First-principles data

transition-state theory on rev-vdW-DF2//r2SCAN+rVV10 predicts that the reaction O-H* + HfCl4 → O-HfCl3* + HCl at a full inhibitor layer of 1,3-diisopropylimidazol-2-ylidene (bound by IiPr + H* → C9H17N2*; 0.7 per nm²) on amorphous SiO2 surface with an OH density of 4.1 nm⁻² (1.45 nm² surface unit cell, gas-phase pressure of 10 Pa) (remark: not checked against measurements; one patch of a glass that a learned potential made; the slab has a lower form; with estimated vibrations) has an Arrhenius activation energy of the reaction from the adsorbed state at 250 °C of 1.07 eV, a log10 k_fwd (k_fwd in s⁻¹, adsorbed reactant) at 250 °C of 2.8, a log10 of the backward rate constant (s⁻¹) at 250 °C of 4.5, an Arrhenius desorption energy E_des of the gaseous product, T = 250 °C of 0.27 eV, a lg(k_des/s⁻¹) for gaseous product desorption, T = 250 °C of 13.0 and a log10 of the fraction of impinging molecules that react at 250 °C of 0.0.
transition-state theory on optB88-vdW//r2SCAN+rVV10 predicts that the reaction Hf(NMe2)4 → C8H23HfN4* + H* (by C-H scission; Hf(NMe2)4 = tetrakis(dimethylamido)hafnium) at a full inhibitor layer of iodoethane (bound by EtI → C2H4* + I* + ½ H2; 2.5 per nm²), less one molecule per cell, on clean Ru(0001) surface (1.57 nm² surface unit cell, gas-phase pressure of 10 Pa) (remark: not checked against measurements; the inhibitors move aside, over an unknown barrier; with estimated vibrations) has an Arrhenius activation energy of the reaction from the adsorbed state at 250 °C of 0.24 eV, a log10 k_fwd (k_fwd in s⁻¹, adsorbed reactant) at 250 °C of 10.8 and a log10 of the fraction of impinging molecules that react at 250 °C of -4.1.
transition-state theory on r2SCAN+rVV10 predicts that the reaction Mo(cht)(CO)3 → Mo(cht)(CO)2* + CO* (Mo(cht)(CO)3 = tricarbonyl(cycloheptatriene)molybdenum) at a full inhibitor layer of acetic acid (bound by AcOH → C2H3O2* + ½ H2; 7.4 per nm²), less one molecule per cell, on clean W(110) surface (1.48 nm² surface unit cell, gas-phase pressure of 10 Pa) (remark: not checked against measurements; a lower path may exist; an unconfirmed saddle; with estimated vibrations) has an Arrhenius activation energy of the reaction from the adsorbed state at 250 °C of 1.66 eV, a log10 of the attempt frequency for reaction from the adsorbed state in s⁻¹ at 250 °C of 9.7, a log10 k_fwd (k_fwd in s⁻¹, adsorbed reactant) at 250 °C of -6.3, a log10 of the backward rate constant (s⁻¹) at 250 °C of -6.9 and a log10 of the fraction of impinging molecules that react at 250 °C of -20.1.
transition-state theory on r2SCAN+rVV10 gives the reaction Ru(PhEt)(Et-chd) → Ru(PhEt)* + Et-chd* (Ru(PhEt)(Et-chd) = (1-ethyl-1,4-cyclohexadiene)(ethylbenzene)ruthenium) on clean (100)-oriented TiN surface (1.16 nm² surface unit cell, gas-phase pressure of 10 Pa) (remark: this method missed its lab check on sticking probabilities; a lower path may exist; a lower, reacted state exists; crowded by its periodic images; other bonds change too; the saddle may be that of another motion) an Arrhenius activation energy of the reaction from the adsorbed state at 250 °C of 1.35 eV, a log10 of the attempt frequency for reaction from the adsorbed state in s⁻¹ at 250 °C of 13.0, a log10 k_fwd (k_fwd in s⁻¹, adsorbed reactant) at 250 °C of 0.0, a log10 of the backward rate constant (s⁻¹) at 250 °C of -9.4 and a log10 of the fraction of impinging molecules that react at 250 °C of -6.9.
transition-state theory on HSE06-D3(BJ)//r2SCAN+rVV10 predicts that the reaction O-H* + HfCl4 → O-HfCl3* + HCl at a full inhibitor layer of hexanethiol (bound by HexSH + OH* → C6H13S* + H2O; 4.2 per nm²), less one molecule per cell, on amorphous HfO2 surface with an OH density of 6.7 nm⁻² (1.19 nm² surface unit cell, gas-phase pressure of 10 Pa) (remark: not checked against measurements; a higher saddle may lie on the way; an unconfirmed saddle; one patch of a glass that a learned potential made; with estimated vibrations) has an Arrhenius activation energy of the reaction from the adsorbed state at 250 °C of 0.81 eV, a log10 k_fwd (k_fwd in s⁻¹, adsorbed reactant) at 250 °C of 5.4, a log10 of the backward rate constant (s⁻¹) at 250 °C of 9.4 and a log10 of the fraction of impinging molecules that react at 250 °C of 0.0.
transition-state theory on optB88-vdW//r2SCAN+rVV10 predicts that the reaction N-H* + MoCl5 → N-MoCl4* + HCl at a full inhibitor layer of trichloro(propyl)silane (bound by Si(nPr)Cl3 + H* → SiC3H7Cl2* + HCl; 2.6 per nm²) on amorphous Si3N4 with 4.3 NH2 and 4.3 NH per 100 Å² of surface (1.16 nm² surface unit cell, gas-phase pressure of 10 Pa) (remark: not checked against measurements; from a constrained structure, not a true saddle; its edge-sharing tetrahedra may be unusually reactive; one patch of a glass that a learned potential made; the slab has a lower form; with estimated vibrations) has an Arrhenius activation energy of the reaction from the adsorbed state at 400 °C of 1.98 eV, a log10 k_fwd (k_fwd in s⁻¹, adsorbed reactant) at 400 °C of -4.1, a log10 of the backward rate constant (s⁻¹) at 400 °C of 11.9 and a log10 of the fraction of impinging molecules that react at 400 °C of -14.6.
transition-state theory on optB88-vdW//r2SCAN+rVV10 predicts that the reaction MoO2Cl2 → MoO2Cl* + Cl* at a full inhibitor layer of trimethoxy(propyl)silane (bound by Si(nPr)(OMe)3 → SiC5H13O2* + CH2O* + ½ H2; 2.0 per nm²), less one molecule per cell, on bare Mo(110) (1.54 nm² cell, gas at 10 Pa) (remark: not checked against measurements; an unconfirmed saddle; with estimated vibrations) has an Arrhenius activation energy of the reaction from the adsorbed state at 400 °C of 0.30 eV, a log10 k_fwd (k_fwd in s⁻¹, adsorbed reactant) at 400 °C of 11.0, a log10 of the backward rate constant (s⁻¹) at 400 °C of 9.9 and a log10 of the gross forward rate per site in s⁻¹ at 400 °C, not corrected for the reverse reaction of 4.2.
transition-state theory on rev-vdW-DF2//r2SCAN+rVV10 gives the reaction O-H* + Ru(tmm)(CO)3 → O-Ru(CO)3(tmm·H)* (Ru(tmm)(CO)3 = tricarbonyl(trimethylenemethane)ruthenium) at a full inhibitor layer of acetylacetone (enol) (bound by Hacac + OH* → C5H7O2* + H2O; 2.0 per nm²) on amorphous TiO2 surface with an OH density of 4.1 nm⁻² (1.46 nm² surface unit cell, gas-phase pressure of 10 Pa) (remark: not checked against measurements; from a constrained structure, not a true saddle; one patch of a glass that a learned potential made; with estimated vibrations) an Arrhenius activation energy of the reaction from the adsorbed state at 250 °C of 1.45 eV, a log10 k_fwd (k_fwd in s⁻¹, adsorbed reactant) at 250 °C of -1.2, a log10 of the backward rate constant (s⁻¹) at 250 °C of 5.4 and a log10 of the gross forward rate per site in s⁻¹ at 250 °C, not corrected for the reverse reaction of -9.0.